Formula  Space group  Method  Lightness (L*)  CIELAB a*  b* (CIELAB color)  CIELAB chroma
L21 ZnCo2Ge  -  r2SCAN  76  -4  8  9
Hf5Al2C3  R-3m  r2SCAN  72  5  1  5
Hf5Sn4  P63/mcm  r2SCAN  76  2  4  4
Pd2Co3AgSe8  R3m, No. 160  r2SCAN  75  0.00  3  3
Pt5Pd2Ti2  C2/m, No. 12  r2SCAN  82  -1  -3  3
Al3Ag4Ca2  Cmce, No. 64  r2SCAN  88  -2  4  4
Zr4CuZn  P4/mmm  r2SCAN  80  2  -3  3
Cu2Pd7Sr3  R-3m, No. 166  r2SCAN  80  -1  5  5
InCuNiNb  F-43m, No. 216  r2SCAN  76  -3  3  4
MgPd3Sb  P2/m  r2SCAN  80  0.00  3  3
Au2AgBa2  C2/m, No. 12  r2SCAN  78  -2  13  13
BiSn3Pt4La2  P-4m2, No. 115  r2SCAN  76  -1  11  11
Ni5ZnAl2  I4/mmm  r2SCAN  80  0.00  6  6
PdCa4N  C2/c, No. 15  r2SCAN  65  4  12  13
La3Rh2IrSn3  P-62m  r2SCAN  75  -3  -2  3
Ba2Pd3Sn4Bi  P-4m2  r2SCAN  77  1  6  6